When a neutral O vacancy defect (site 1 of 3) in Sn3GeO8 (Cmmm) (48-atom host supercell, chemical potentials taken from the elemental phases) is calculated with r²SCAN, the defect formation enthalpy ΔHf is 4.5 eV.
When a neutral Ga vacancy defect (next to 3 As and 1 Sb) in Ga4PAs2Sb (Pm) (biaxial ε∥ = -2.4%, (001) plane in the ordered lattice's basis, cell size 32 atoms, μi at pure-element values) is calculated with SevenNet-0 (machine-learned potential), the defect formation enthalpy ΔHf is 1.5 eV.
We ran r²SCAN on a neutral Ta-on-Ti antisite defect in TiTaSi4 (F222) (36-atom host supercell, chemical potentials taken from the elemental phases) (remark: doubtful: it includes the strain energy of another functional's geometry) and found that its defect formation enthalpy ΔHf is 0.4 eV.
We ran revTPSS on a neutral Nb vacancy in AlNbN2 (R-3m) (28-atom cell, from the pure elements) (remark: doubtful: it includes the strain energy of another functional's geometry) and found that its defect formation enthalpy ΔHf is 2.8 eV.
When a neutral Cd vacancy defect in zinc-blende CdS (supercell size: 32 atoms, chemical potential limit: Cd-rich) is calculated with GGA-PBE, the defect formation enthalpy ΔHf is 4.1 eV.
When the neutral As self-interstitial in In2GaSbAs2 (P3m1) (36-atom host supercell, chemical potentials taken from the elemental phases) is calculated with r2SCAN+rVV10 (remark: doubtful: it includes the strain energy of another functional's geometry), the defect formation enthalpy ΔHf is 2.4 eV.
We ran rev-vdW-DF2 on a neutral S vacancy (site 3 of 3) in NbWS3Se (P3m1) (24-atom cell, from the pure elements) and found that its defect formation enthalpy ΔHf is 3.7 eV.
We ran PET-OMAD-S (machine-learned potential) on a neutral Te vacancy defect (site 1 of 4) in GeBi4Te7 (P-3m1) (36-atom host supercell, chemical potentials taken from the elemental phases) (remark: doubtful: it includes the strain energy of another functional's geometry) and found that its defect formation enthalpy ΔHf is 1.4 eV.
We ran GGA-PBE on a neutral Te vacancy defect (site 2 of 4) in MgCd3Te4 (P3m1) (32-atom host supercell, chemical potentials taken from the elemental phases) and found that its defect formation enthalpy ΔHf is 2.4 eV.
We ran r²SCAN on a neutral O vacancy defect in tetragonal SnO (32-atom supercell at +0.5% equibiaxial strain parallel to (001), O-rich growth conditions) (remark: doubtful: it includes the strain energy of another functional's geometry) and found that its defect formation enthalpy ΔHf is 4.3 eV.
We ran GGA-PBEsol on neutral interstitial B in Pt3Au2Ag (Amm2) (36-atom host supercell, chemical potentials taken from the elemental phases) and found that its defect formation enthalpy ΔHf is 0.0 eV.
We ran PBEsol+D3(BJ) on a neutral Bi-on-Sb antisite defect in BiSbTe3 (C2/m) (30-atom host supercell, chemical potentials taken from the elemental phases) and found that its defect formation enthalpy ΔHf is -0.2 eV.